Computed values

Within GFN1-xTB (tight binding), MoSSe (Cm, No. 8) (at 1 gigapascals) (remark: doubtful: it relaxed to a cell whose proportions differ from the given one's by over 8%) is found to have a volume of 19 Å³/atom. strontium hafnium titanium oxide (Sr2HfTiO6) (Fm-3m, No. 225) ((001) plane strained biaxially by +0.8%) was studied in PBEsol, where its hole mass (harmonic mean over directions) equals 1.192 m_e, its energy relative to the unstrained cell equals 1.809 meV/atom and its mean in-plane stress, positive in tension equals 3.061 GPa. bcc iron was studied in SCAN, where its net moment equals 2.6 μB/atom. Experiment gives it a saturation moment per atom of 2.2 μB (bcc, 0 K). half-Heusler TiCoSb (F-43m) was studied in LAK, where its volume equals 17 Å³/atom. tantalum molybdenum carbide (TaMoC2) (C2/m, No. 12) was studied in MACE-MPA-0 (machine-learned potential), where its volume equals 11 Å³/atom. An isolated sheet of ordered MoS1.5Se0.5 was studied in SCAN (remark: doubtful), where its electron affinity equals 4.5 eV. Within LDA, scandium manganese selenide (ScMnSe3) (C2/m, No. 12) (remark: doubtful: it includes the strain energy of another functional's geometry) is found to have an energy of formation of -0.7 eV/atom. Within r2SCAN, lead niobium tin oxide (Pb2NbSnO6) (P4mm, No. 99) is found to have a calculated band gap of 0.0 eV. silver yttrium selenide (AgYSe2) (P3m1, No. 156) was studied in PBE, where its lowest optical phonon at the zone centre (negative if imaginary) equals 50.64 cm⁻¹. Within rev-vdW-DF2, ScYAlN3 (P3m1) is found to have a mean electron mass of 0.33 m_e. Within PBE, Co7P5Sb2 (Cmc2_1, No. 36) is found to have a lattice constant a of 23.67 Å, a lattice constant b of 6.129 Å and a lattice constant c of 5.124 Å. Within r2SCAN, Ag3CuNi2Sn2 (Pm) (+1% uniaxial strain along [001]) (remark: doubtful: the average over energy may be far from the value at the Fermi level itself, and can even change the other way) is found to have a density of states within about 0.2 eV of the Fermi level of 0.417 states/eV per atom. Within PBE, H2PbRu2As2O10 (C2/m) (remark: not the ground state) is found to have a volume of 12 Å³/atom. strontium zirconium hafnium oxide (Sr2ZrHfO6) (P4/mmm, No. 123) (at 16 gigapascals) was studied in r2SCAN, where its volume equals 13 Å³/atom. cesium manganese oxide (Cs2MnO3) (Cmce, No. 64) was studied in PBE+U, where its energy of formation equals -1.8 eV/atom. Cu2CN2 (I4/mmm, No. 139) ((100) plane strained biaxially by -0.75%) was studied in GW (G₀W₀@PBE), where its calculated smallest direct gap equals 1.935 eV. magnesium lead oxide (MgPbO2) (P4/nmm, No. 129) was studied in rev-vdW-DF2, where its energy of formation equals -1.9 eV/atom. Within PBE, barium bismuth tantalum oxide (Ba2BiTaO6) (Pmm2, No. 25) (+3% strain along [001], no Poisson relaxation) (remark: doubtful: the k-points may have missed a band edge, or a crossing of bands) is found to have a mean electron mass of 1.16 m_e. Within PBEsol, 4H-zinc sulfide ((0001) plane strained biaxially by -1.5%) is found to have a lattice constant a of 3.730 Å, a lattice constant c of 12.52 Å, a density of 4.292 g/cm³, a mean distance to the nearest neighbour of 2.303 Å, a shortest distance from Zn to its first shell of neighbours of 2.302 Å and a longest distance from Zn to its first shell of neighbours of 2.317 Å. In the lab, unstrained ZnS (4H, P63mc) shows a = 3.82, c = 12.48 Å. In the lab, unstrained ZnS (α (hexagonal), P63mc) shows a density of 4.09 g/cm³ (theoretical density). Within WC, InCs2PBr6 (P4/mmm, No. 123) (remark: doubtful) is found to have a density of states within about 0.2 eV of the Fermi level of 0.138 states/eV per atom. Within PBE, Zn2Hg2S3Te (P3m1, No. 156) is found to have a volume of 26 Å³/atom. titanium niobium tungsten carbide (TiNb5W2C4) (Pm, No. 6) (+1.6% [001] uniaxial strain) was studied in PBEsol, where its longest distance from Nb to its first shell of neighbours equals 2.233 Å and its mean transverse strain equals -0.428 %. Within PBEsol, TiOTe (P3m1) is found to have a density of 5.726 g/cm³, a mean distance to the nearest neighbour of 2.258 Å, a lattice constant a of 3.293 Å, a lattice constant c of 5.912 Å and a mean distance from the Ti site to its 6 nearest neighbours of 2.387 Å. Within PW91, manganese nickel silicide (MnNi2Si) (P4_2/mmc, No. 131) (remark: not the ground state) is found to have a net moment of 0.9 μB/atom.